Relaxed structures from a DFT study of these cases:
- an O vacancy with added H near the interface of amorphous Al2O3 on β-Ga2O3(-201)
- an O vacancy near the interface of amorphous Al2O3 on β-Ga2O3(-201)

They can include metastable forms and reference structures, such as a clean host or a free molecule. Learned potentials proposed many of the starting structures, and made any amorphous part.

A periodic cell (Al48Ga60HO161, charge +3), relaxed in r2SCAN:
270
Lattice="10.5862 0 0 0.3246 10.5813 0 0 0 25.3893" pbc="T T T"
Al 0.408 9.937 0.089
Ga 5.903 8.682 0.158
Ga 3.647 6.701 0.256
Ga 7.721 0.11 0.405
Ga 1.706 4.334 0.416
Ga 9.974 2.354 0.516
O 3.387 4.896 0.845
O 5.409 6.975 0.825
O 6.944 1.738 0.881
O 9.485 0.585 1.055
O 1.09 2.718 1.056
O 0.405 5.58 1.071
O 7.544 9.087 1.053
O 4.719 10.008 1.08
O 6.109 4.163 1.243
O 8.373 6.212 1.21
O 3.91 1.919 1.304
O 2.542 7.753 1.263
O 10.437 8.58 1.313
O 1.762 10.486 1.313
O 8.872 3.507 1.428
Ga 6.406 5.968 2.13
Ga 4.292 3.844 2.202
Ga 8.652 8.058 2.227
Ga 3.139 9.294 2.2
Ga 2.045 1.656 2.305
Ga 1.016 7.221 2.285
Ga 7.308 2.969 2.456
Ga 4.888 0.812 2.563
Ga 9.374 5.038 2.56
Ga 10.809 10.145 2.672
O 2.757 3.237 3.216
O 4.907 5.365 3.213
O 7.092 7.422 3.196
O 3.205 0.39 3.348
O 5.54 2.522 3.292
O 9.891 6.787 3.285
O 0.544 1.151 3.433
O 7.645 4.69 3.368
O 2.073 6.056 3.417
O 4.268 8.226 3.393
O 1.46 8.869 3.419
O 9.201 9.529 3.412
O 6.442 10.299 3.421
O 8.317 1.797 3.535
O 10.536 3.961 3.557
Ga 3.75 6.56 4.029
Ga 5.951 8.595 4.049
Ga 1.651 4.406 4.124
Ga 7.75 0.168 4.172
Ga 9.966 2.329 4.193
Ga 5.378 2.674 5.206
Ga 7.543 4.797 5.248
Ga 9.748 6.905 5.196
Ga 3.164 0.535 5.254
Ga 1.365 8.971 5.294
O 4.903 0.961 5.652
O 7.085 3.087 5.715
O 9.27 5.208 5.704
O 0.864 7.279 5.73
O 3.068 9.419 5.742
O 4.209 3.864 5.919
O 6.388 5.999 5.939
O 3.653 6.636 5.897
O 8.587 8.094 5.934
O 5.851 8.75 5.901
O 7.666 0.289 5.991
O 2.019 1.753 5.954
O 9.845 2.415 6.013
O 1.483 4.513 5.961
O 10.769 10.202 5.956
Ga 0.478 1.157 7.015
Ga 8.088 2.053 7.043
Ga 2.667 3.277 6.997
Ga 10.274 4.164 7.026
Ga 4.845 5.399 6.961
Ga 1.888 6.252 7.005
Ga 7.041 7.515 6.976
Ga 4.084 8.367 6.99
Ga 9.219 9.614 7
Ga 6.244 10.505 6.993
O 9.303 0.788 8.006
O 6.521 1.471 7.986
O 0.904 2.912 8.004
O 8.709 3.598 8.01
O 3.106 5.03 7.994
O 0.331 5.684 8.006
O 5.278 7.145 7.982
O 2.512 7.799 7.97
O 7.452 9.248 7.989
O 4.694 9.928 7.959
O 1.54 0.068 8.193
O 3.723 2.191 8.177
O 5.893 4.326 8.189
O 8.085 6.432 8.193
O 10.27 8.53 8.195
Ga 3.224 0.525 8.782
Ga 5.388 2.665 8.801
Ga 7.562 4.785 8.821
Ga 9.764 6.869 8.811
Ga 1.368 8.977 8.791
Ga 9.205 0.897 9.879
Ga 0.798 3.032 9.877
Ga 2.994 5.136 9.877
Ga 5.185 7.241 9.863
Ga 7.358 9.349 9.867
O 0.323 1.336 10.403
O 2.509 3.445 10.397
O 4.692 5.566 10.427
O 6.881 7.664 10.419
O 9.055 9.787 10.408
O 3.126 0.633 10.628
O 8.044 2.104 10.622
O 10.219 4.23 10.623
O 1.83 6.328 10.644
O 4.008 8.434 10.596
O 1.259 9.083 10.638
O 6.191 10.562 10.595
O 5.3 2.764 10.653
O 7.476 4.885 10.677
O 9.669 6.977 10.665
Ga 1.361 0.264 11.64
Ga 6.49 1.514 11.634
Ga 2.467 7.854 11.646
Ga 4.65 9.968 11.612
Ga 3.542 2.395 11.673
Ga 8.676 3.644 11.655
Ga 5.708 4.514 11.716
Ga 0.27 5.749 11.679
Ga 7.901 6.61 11.724
Ga 10.093 8.719 11.673
O 1.998 1.788 12.648
O 10.715 10.268 12.636
O 4.75 1.15 12.705
O 6.94 3.274 12.732
O 4.141 3.937 12.669
O 6.336 6.045 12.714
O 8.541 8.152 12.668
O 2.893 9.59 12.654
O 7.526 0.434 12.83
O 9.721 2.569 12.834
O 1.312 4.662 12.843
O 9.126 5.38 12.78
O 0.698 7.504 12.765
O 5.685 8.892 12.821
O 3.473 6.823 12.928
Ga 9.224 0.889 13.336
Ga 0.831 2.988 13.383
Ga 7.372 9.333 13.386
Ga 2.979 5.133 13.451
Ga 5.167 7.25 13.454
Al 2.823 9.688 14.419
Al 4.7 1.176 14.502
Al 6.899 3.341 14.523
Al 9.155 5.434 14.604
Al 0.585 7.587 14.57
O 4.478 10.121 14.948
O 6.326 1.722 15.016
O 1.321 0.187 15.146
O 8.549 3.81 15.117
O 0.208 5.923 15.113
O 2.2 8.175 15.119
O 9.103 0.961 15.184
O 0.763 2.871 15.217
O 5.682 4.485 15.216
O 7.287 9.452 15.234
O 3.558 2.278 15.332
O 2.898 5.008 15.262
O 8.032 6.625 15.318
O 5.347 7.335 15.303
O 10.011 8.702 15.363
Al 6.445 6.029 15.909
Al 1.906 1.675 15.96
Al 7.339 0.596 16.077
Al 4.087 3.858 16.082
Al 5.591 9.008 16.139
Al 10.513 10.294 16.139
Al 9.68 2.659 16.207
Al 1.382 5.097 16.42
Al 8.487 8.24 16.38
Al 2.398 8.221 16.902
O 5.708 0.073 17.082
O 0.145 1.29 17.124
O 8.015 2.129 17.179
O 10.497 4.116 17.176
O 8.784 10.136 17.203
O 1.549 6.716 17.336
O 6.779 8.036 17.311
O 3.982 8.996 17.258
O 2.674 4.128 17.432
O 6.934 5.208 17.4
O 1.07 9.331 17.429
O 2.672 0.989 17.496
O 5.117 3.45 17.682
O 9.33 7.154 17.686
Al 4.147 0.099 17.897
Al 6.986 3.381 18.094
Al 1.181 0.304 18.17
Al 8.208 5.929 18.353
Al 0.346 7.399 18.61
Al 7.854 0.615 18.71
Al 3.837 4.085 18.714
Al 10.222 4.084 18.892
O 8.472 4.242 19.006
Al 6.657 8.304 19.059
O 6.662 1.928 19.243
O 10.695 5.726 19.545
O 2.135 7.817 19.649
O 7.592 9.67 19.645
O 4.385 0.436 19.662
O 4.247 5.525 19.664
O 7.489 6.831 19.709
O 4.963 8.342 19.712
O 0.476 2.839 19.844
O 1.279 0.054 19.854
O 9.175 0.725 19.901
O 10.327 8.551 19.899
O 3.501 2.947 20.047
Al 3.674 7.144 20.073
Al 5.216 2.041 20.278
Al 0.151 1.149 20.682
Al 1.934 3.115 20.816
Al 1.289 8.983 20.813
Al 9.063 9.583 20.751
Al 4.422 9.704 20.787
O 5.852 3.695 21.054
Al 5.065 5.293 21.345
Al 0.312 5.854 21.276
Al 7.968 6.561 21.372
H 8.547 2.073 21.536
O 1.638 4.69 21.661
O 4.109 6.865 21.791
O 2.917 9.423 21.775
O 10.679 10.245 21.841
O 1.465 1.844 21.933
O 9.199 5.297 21.872
O 8.622 8.099 21.932
O 5.352 1.453 22.003
O 0.877 7.348 22.019
O 6.432 6.238 22.125
O 5.556 9.322 22.092
O 7.843 0.059 22.283
O 9.183 2.283 22.252
Al 6.172 0.069 22.734
Al 5.491 3.099 22.765
O 4.264 4.445 22.764
Al 5.454 7.654 22.828
Al 8.76 3.918 22.984
Al 9.397 0.485 23.072
Al 2.63 4.83 23.147
O 7.121 3.568 23.641
Al 3.046 9.437 23.56
Al 1.678 1.79 23.671
Al 8.571 8.284 23.69
Al 0.938 7.397 23.753
O 6.868 8.006 24.02
O 2.956 0.562 24.123
O 2.004 3.477 24.117
O 2.167 6.172 24.233
O 4.233 8.205 24.204
O 1.434 9.017 24.248
O 0.062 1.2 24.28
O 9.821 7.081 24.272
O 5.004 2.498 24.419
O 9.689 4.187 24.439
O 9.316 9.812 24.385
O 5.94 0.032 24.519
Al 4.403 0.967 25.178
Al 6.407 3.127 25.24
Al 9.556 5.703 25.365

A periodic cell (Al48Ga60HO161, charge +3), relaxed in r2SCAN:
270
Lattice="10.5862 0 0 0.3246 10.5813 0 0 0 25.3893" pbc="T T T"
Ga 5.911 8.668 0.143
Al 0.436 9.907 0.102
Ga 3.652 6.702 0.222
Ga 7.737 0.056 0.392
Ga 1.748 4.313 0.525
Ga 10.06 2.151 0.721
O 3.433 4.873 0.834
O 5.422 6.95 0.799
O 7.013 1.705 0.857
O 0.39 5.534 1.03
O 1.165 2.673 1.118
O 7.545 9.052 1.07
O 4.739 9.989 1.106
O 9.5 0.456 1.178
O 6.167 4.127 1.22
O 8.379 6.178 1.179
O 3.957 1.904 1.324
O 8.936 3.471 1.302
O 2.566 7.724 1.28
O 10.464 8.519 1.323
O 1.791 10.447 1.349
Ga 6.43 5.949 2.093
Ga 4.347 3.805 2.196
Ga 8.676 8.043 2.236
Ga 3.178 9.265 2.202
Ga 1.043 7.222 2.314
Ga 2.111 1.615 2.367
Ga 7.352 2.942 2.427
Ga 9.422 5.004 2.505
Ga 4.929 0.775 2.576
Ga 10.841 10.102 2.708
O 2.809 3.221 3.235
O 4.952 5.333 3.197
O 7.122 7.378 3.191
O 5.589 2.493 3.284
O 7.709 4.642 3.33
O 9.915 6.747 3.271
O 3.249 0.365 3.374
O 0.572 1.129 3.45
O 2.104 6.017 3.395
O 4.305 8.194 3.391
O 1.492 8.837 3.445
O 6.485 10.266 3.428
O 8.368 1.774 3.504
O 10.573 3.923 3.518
O 9.235 9.476 3.453
Ga 3.785 6.525 4.017
Ga 1.679 4.379 4.132
Ga 5.988 8.559 4.051
Ga 7.79 0.149 4.172
Ga 9.998 2.313 4.213
Ga 5.403 2.66 5.203
Ga 7.57 4.78 5.218
Ga 9.763 6.886 5.187
Ga 3.191 0.519 5.284
Ga 1.386 8.951 5.323
O 4.933 0.947 5.649
O 7.115 3.071 5.696
O 9.295 5.184 5.685
O 0.883 7.252 5.72
O 3.094 9.399 5.744
O 4.228 3.846 5.914
O 6.413 5.978 5.922
O 3.673 6.612 5.885
O 8.608 8.076 5.935
O 5.875 8.731 5.898
O 7.692 0.283 5.988
O 2.036 1.74 5.959
O 9.864 2.405 6.021
O 1.496 4.495 5.96
O 10.789 10.191 5.962
Ga 0.495 1.147 7.033
Ga 8.103 2.045 7.046
Ga 2.683 3.265 7.005
Ga 10.285 4.156 7.033
Ga 4.865 5.383 6.953
Ga 1.903 6.236 7.004
Ga 7.061 7.498 6.974
Ga 4.107 8.35 6.989
Ga 9.235 9.603 7.006
Ga 6.267 10.493 6.994
O 9.317 0.782 8.008
O 6.536 1.465 7.982
O 0.917 2.905 8.007
O 8.72 3.592 8.008
O 3.119 5.019 7.99
O 0.343 5.676 8.004
O 5.294 7.13 7.975
O 2.526 7.788 7.96
O 7.468 9.241 7.986
O 4.712 9.917 7.954
O 1.562 0.051 8.192
O 3.74 2.176 8.173
O 5.909 4.313 8.18
O 8.103 6.42 8.187
O 10.291 8.517 8.19
Ga 3.243 0.511 8.789
Ga 5.402 2.656 8.805
Ga 7.573 4.777 8.824
Ga 9.777 6.862 8.816
Ga 1.385 8.964 8.798
Ga 9.203 0.903 9.884
Ga 0.796 3.038 9.883
Ga 2.991 5.144 9.878
Ga 5.183 7.248 9.862
Ga 7.356 9.358 9.868
O 0.325 1.339 10.395
O 2.511 3.45 10.389
O 4.692 5.571 10.416
O 6.881 7.67 10.408
O 9.056 9.79 10.4
O 3.124 0.638 10.629
O 8.038 2.115 10.614
O 10.214 4.24 10.618
O 1.825 6.338 10.639
O 4.004 8.443 10.589
O 1.257 9.088 10.639
O 6.186 10.574 10.587
O 5.297 2.771 10.652
O 7.474 4.893 10.674
O 9.668 6.986 10.665
Ga 1.356 0.274 11.643
Ga 6.485 1.525 11.638
Ga 4.645 9.98 11.617
Ga 3.536 2.406 11.675
Ga 8.67 3.654 11.657
Ga 5.702 4.524 11.717
Ga 0.263 5.76 11.685
Ga 7.895 6.622 11.724
Ga 2.459 7.864 11.652
Ga 10.088 8.728 11.676
O 1.989 1.802 12.643
O 10.707 10.28 12.632
O 4.741 1.163 12.705
O 6.933 3.286 12.727
O 4.131 3.952 12.664
O 6.326 6.061 12.705
O 8.531 8.166 12.664
O 2.884 9.602 12.657
O 7.523 0.442 12.822
O 9.717 2.575 12.825
O 1.306 4.67 12.839
O 9.118 5.396 12.775
O 0.69 7.519 12.77
O 5.682 8.904 12.813
O 3.465 6.834 12.925
Ga 9.218 0.899 13.344
Ga 0.823 2.999 13.39
Ga 7.364 9.347 13.393
Ga 2.969 5.145 13.456
Ga 5.156 7.267 13.451
Al 2.8 9.716 14.425
Al 4.676 1.198 14.507
Al 6.881 3.363 14.521
Al 9.138 5.462 14.602
Al 0.567 7.616 14.582
O 4.457 10.141 14.942
O 6.305 1.743 15.003
O 1.299 0.218 15.15
O 8.532 3.838 15.101
O 0.19 5.95 15.112
O 2.177 8.21 15.134
O 9.084 0.979 15.185
O 0.741 2.897 15.219
O 5.658 4.506 15.199
O 7.265 9.476 15.236
O 3.533 2.295 15.344
O 2.879 5.034 15.265
O 8.01 6.653 15.307
O 5.325 7.36 15.296
O 9.994 8.732 15.376
Al 6.422 6.051 15.894
Al 1.872 1.699 15.984
Al 7.316 0.632 16.081
Al 4.063 3.882 16.084
Al 5.564 9.035 16.14
Al 9.65 2.692 16.207
Al 10.496 10.326 16.157
Al 1.357 5.133 16.428
Al 8.458 8.276 16.386
Al 2.366 8.276 16.925
O 5.674 0.107 17.074
O 0.111 1.337 17.126
O 7.981 2.172 17.145
O 10.469 4.148 17.173
O 8.743 10.163 17.209
O 1.52 6.762 17.338
O 6.744 8.061 17.309
O 3.961 9.029 17.26
O 2.636 4.155 17.434
O 6.909 5.226 17.377
O 2.624 1.02 17.527
O 1.046 9.396 17.455
O 5.083 3.492 17.672
O 9.296 7.184 17.684
Al 4.11 0.131 17.894
Al 6.958 3.4 18.077
Al 1.112 0.38 18.235
Al 8.178 5.947 18.333
Al 0.314 7.432 18.613
Al 7.791 0.604 18.732
Al 3.799 4.106 18.714
Al 10.193 4.111 18.89
O 8.442 4.264 18.987
Al 6.608 8.298 19.06
O 6.61 1.943 19.209
O 10.688 5.755 19.518
O 2.117 7.898 19.646
O 4.355 0.444 19.661
O 4.188 5.538 19.687
O 7.432 6.82 19.691
O 4.925 8.336 19.732
O 7.529 9.664 19.658
O 1.17 0.179 19.924
O 9.115 0.685 19.887
O 0.425 2.889 19.885
O 10.303 8.578 19.892
O 3.482 2.955 20.038
Al 3.619 7.161 20.101
Al 5.19 2.048 20.273
Al 9.032 9.589 20.744
Al 10.542 1.276 20.799
Al 1.917 3.094 20.823
Al 1.246 9.09 20.796
Al 4.393 9.714 20.783
O 5.824 3.705 21.064
Al 0.283 5.858 21.247
Al 7.928 6.528 21.345
Al 5.014 5.29 21.356
O 1.608 4.693 21.663
O 9.16 5.246 21.769
O 4.062 6.855 21.822
O 2.895 9.452 21.778
O 8.605 8.058 21.881
O 10.638 10.223 21.884
O 5.341 1.449 22
O 1.519 1.862 21.987
O 0.86 7.332 22
O 6.393 6.23 22.123
O 5.511 9.327 22.102
O 9.422 2.196 22.285
O 8.143 10.543 22.349
Al 6.146 0.063 22.737
Al 8.747 3.745 22.733
Al 5.488 3.088 22.76
O 4.218 4.408 22.784
Al 5.439 7.656 22.822
Al 9.371 0.55 23.072
Al 2.594 4.86 23.14
O 7.18 3.506 23.599
Al 8.559 8.368 23.609
Al 3.059 9.462 23.555
Al 1.66 1.788 23.71
Al 0.949 7.429 23.715
H 10.675 4.082 24.043
O 6.874 8.023 23.996
O 1.802 3.557 24.141
O 2.965 0.584 24.157
O 9.733 4.334 24.209
O 2.175 6.208 24.232
O 9.823 7.162 24.243
O 4.237 8.216 24.216
O 1.459 9.024 24.254
O 0.102 1.151 24.424
O 5.036 2.499 24.431
O 9.314 9.849 24.425
O 5.92 0.017 24.53
Al 4.425 0.965 25.189
Al 6.481 3.091 25.21
Al 9.566 5.803 25.322

A periodic cell (Al48Ga60HO161, charge +3), relaxed in r2SCAN:
270
Lattice="10.5862 0 0 0.3246 10.5813 0 0 0 25.3893" pbc="T T T"
Al 0.43 9.98 0.05
Ga 5.904 8.667 0.167
Ga 3.647 6.69 0.252
Ga 7.737 0.092 0.405
Ga 1.711 4.319 0.428
Ga 9.975 2.377 0.481
O 3.392 4.885 0.843
O 5.407 6.962 0.829
O 6.939 1.708 0.894
O 9.486 0.6 1.045
O 7.551 9.068 1.048
O 1.083 2.712 1.073
O 0.395 5.555 1.065
O 4.73 9.993 1.083
O 6.122 4.143 1.224
O 8.368 6.185 1.201
O 3.918 1.907 1.3
O 2.546 7.742 1.261
O 10.443 8.59 1.3
O 1.78 10.481 1.314
O 8.869 3.5 1.439
Ga 6.418 5.952 2.119
Ga 4.302 3.827 2.188
Ga 8.661 8.049 2.219
Ga 3.143 9.285 2.198
Ga 2.046 1.642 2.303
Ga 1.015 7.218 2.27
Ga 7.311 2.957 2.455
Ga 4.898 0.801 2.557
Ga 9.377 5.027 2.562
Ga 10.811 10.136 2.647
O 2.765 3.226 3.213
O 4.915 5.35 3.204
O 7.1 7.411 3.191
O 3.216 0.383 3.347
O 5.545 2.513 3.29
O 9.894 6.782 3.276
O 0.549 1.132 3.437
O 7.645 4.682 3.371
O 2.073 6.049 3.41
O 4.272 8.217 3.393
O 1.463 8.861 3.411
O 9.208 9.521 3.407
O 6.447 10.289 3.424
O 8.318 1.791 3.544
O 10.537 3.954 3.565
Ga 3.755 6.547 4.016
Ga 5.958 8.582 4.044
Ga 1.657 4.397 4.117
Ga 7.758 0.157 4.17
Ga 9.973 2.316 4.186
Ga 3.171 0.531 5.248
Ga 5.383 2.67 5.2
Ga 7.548 4.793 5.245
Ga 9.754 6.903 5.187
Ga 1.369 8.97 5.28
O 4.908 0.96 5.656
O 7.087 3.086 5.722
O 9.273 5.21 5.706
O 0.867 7.28 5.729
O 3.07 9.418 5.743
O 4.217 3.859 5.92
O 6.395 5.996 5.941
O 3.658 6.631 5.891
O 8.595 8.091 5.935
O 5.857 8.746 5.899
O 7.672 0.285 5.992
O 2.028 1.749 5.956
O 9.852 2.411 6.011
O 1.49 4.511 5.958
O 10.776 10.197 5.96
Ga 0.486 1.154 7.01
Ga 8.095 2.05 7.039
Ga 2.673 3.275 6.992
Ga 10.281 4.162 7.019
Ga 4.85 5.396 6.956
Ga 1.895 6.25 6.996
Ga 7.048 7.513 6.973
Ga 4.09 8.365 6.982
Ga 9.227 9.61 6.998
Ga 6.251 10.503 6.99
O 9.31 0.787 8.006
O 6.53 1.467 7.99
O 0.911 2.911 8.003
O 8.717 3.596 8.011
O 3.113 5.029 7.991
O 0.339 5.681 8.006
O 5.283 7.144 7.981
O 2.521 7.795 7.97
O 7.459 9.246 7.99
O 4.702 9.924 7.961
O 1.544 0.069 8.199
O 3.727 2.193 8.181
O 5.897 4.329 8.193
O 8.09 6.435 8.199
O 10.275 8.532 8.203
Ga 3.23 0.523 8.777
Ga 5.396 2.664 8.796
Ga 7.57 4.784 8.817
Ga 9.773 6.867 8.809
Ga 1.377 8.975 8.79
Ga 9.215 0.898 9.874
Ga 0.804 3.034 9.871
Ga 3 5.142 9.871
Ga 5.192 7.245 9.859
Ga 7.368 9.351 9.863
O 0.329 1.341 10.41
O 2.513 3.453 10.399
O 4.696 5.573 10.431
O 6.885 7.671 10.427
O 9.061 9.793 10.417
O 3.133 0.634 10.627
O 8.055 2.104 10.627
O 10.228 4.233 10.626
O 1.84 6.332 10.649
O 4.018 8.436 10.603
O 1.272 9.086 10.641
O 6.202 10.563 10.6
O 5.307 2.767 10.652
O 7.484 4.888 10.676
O 9.679 6.981 10.667
Ga 1.374 0.267 11.641
Ga 6.498 1.518 11.63
Ga 4.658 9.972 11.611
Ga 3.547 2.402 11.665
Ga 8.684 3.649 11.652
Ga 5.716 4.518 11.713
Ga 0.279 5.752 11.678
Ga 7.91 6.615 11.722
Ga 2.476 7.858 11.652
Ga 10.104 8.721 11.672
O 10.73 10.268 12.64
O 4.753 1.155 12.7
O 2.007 1.794 12.651
O 6.948 3.279 12.731
O 4.15 3.94 12.672
O 6.346 6.049 12.716
O 8.55 8.156 12.673
O 2.909 9.6 12.67
O 7.53 0.44 12.839
O 9.727 2.577 12.839
O 1.318 4.668 12.849
O 9.135 5.389 12.781
O 0.711 7.512 12.772
O 5.684 8.903 12.836
O 3.479 6.831 12.937
Ga 9.236 0.892 13.32
Ga 0.84 2.993 13.384
Ga 7.376 9.335 13.385
Ga 2.986 5.137 13.45
Ga 5.175 7.253 13.456
Al 2.845 9.704 14.436
Al 4.7 1.198 14.489
Al 6.905 3.354 14.521
Al 9.166 5.447 14.602
Al 0.605 7.598 14.577
O 6.325 1.728 15.005
O 4.501 10.151 14.989
O 8.557 3.824 15.114
O 0.218 5.936 15.119
O 2.214 8.197 15.142
O 1.338 0.208 15.154
O 9.117 0.953 15.174
O 0.767 2.889 15.221
O 5.689 4.496 15.211
O 7.287 9.466 15.24
O 3.562 2.293 15.334
O 2.906 5.03 15.264
O 8.044 6.637 15.323
O 5.36 7.346 15.306
O 10.032 8.708 15.381
Al 6.455 6.036 15.91
Al 7.388 0.616 16.013
Al 1.913 1.699 15.972
Al 4.09 3.877 16.077
Al 10.551 10.304 16.139
Al 9.682 2.682 16.211
Al 5.614 9.006 16.155
Al 1.383 5.116 16.426
Al 8.506 8.237 16.393
Al 2.398 8.252 16.93
O 0.136 1.323 17.124
O 7.978 2.129 17.133
O 5.789 0.079 17.186
O 10.494 4.134 17.188
O 8.783 10.123 17.196
O 6.78 8.023 17.326
O 4.004 9.014 17.266
O 2.661 4.13 17.424
O 6.939 5.204 17.395
O 1.546 6.74 17.353
O 1.093 9.389 17.443
O 2.674 1.011 17.519
O 5.109 3.466 17.671
O 9.327 7.145 17.699
Al 4.153 0.108 17.905
Al 6.974 3.37 18.077
Al 1.162 0.371 18.208
Al 8.213 5.908 18.359
Al 7.631 0.49 18.593
Al 0.335 7.393 18.643
Al 3.823 4.086 18.706
Al 10.221 4.089 18.906
O 8.465 4.212 18.998
Al 6.623 8.227 19.084
O 6.615 1.901 19.224
O 10.678 5.733 19.567
O 4.359 0.413 19.673
O 4.193 5.523 19.673
O 7.482 6.774 19.735
O 2.095 7.867 19.651
O 4.934 8.306 19.726
O 7.571 9.605 19.658
O 1.098 0.156 19.89
O 8.993 0.912 19.88
O 0.463 2.876 19.892
O 10.272 8.579 19.886
O 3.496 2.928 20.02
Al 3.613 7.137 20.104
Al 5.183 2.034 20.284
H 8.409 1.514 20.378
Al 1.955 3.096 20.83
Al 1.228 9.055 20.803
Al 8.984 9.451 20.846
Al 4.403 9.68 20.796
Al 0.045 1.285 20.855
O 5.829 3.68 21.033
Al 5.029 5.271 21.348
Al 0.302 5.805 21.306
Al 7.955 6.44 21.405
O 1.658 4.671 21.672
O 4.075 6.843 21.807
O 2.881 9.43 21.758
O 10.592 10.203 21.81
O 9.21 5.191 21.884
O 5.349 1.429 21.993
O 1.547 1.821 21.951
O 0.839 7.317 22.021
O 8.598 7.993 21.959
O 6.397 6.197 22.136
O 5.527 9.294 22.101
O 9.426 2.15 22.245
O 8.137 10.555 22.244
Al 6.154 0.042 22.734
Al 5.524 3.072 22.758
O 4.27 4.408 22.771
Al 5.437 7.623 22.841
Al 8.869 3.693 22.923
Al 9.364 0.498 23.055
Al 2.637 4.795 23.167
O 7.19 3.439 23.606
Al 3.039 9.411 23.552
Al 1.706 1.754 23.69
Al 8.559 8.243 23.721
Al 0.923 7.366 23.756
O 6.85 7.979 24.025
O 2.986 0.526 24.125
O 2.013 3.446 24.137
O 2.158 6.144 24.238
O 4.218 8.175 24.204
O 1.43 8.986 24.237
O 0.139 1.075 24.315
O 9.807 7.026 24.28
O 5.024 2.484 24.414
O 9.287 9.804 24.372
O 5.946 0.013 24.515
O 9.703 4.072 24.458
Al 4.421 0.953 25.177
Al 6.443 3.091 25.226
Al 9.54 5.626 25.355
